P substituting for Se (site 1 of 2) in 4Hb-TaSe2 (P63/mmc) (1 in 24) was studied in r2SCAN+D3(BJ), where its ΔE_sub equals 0.82 eV.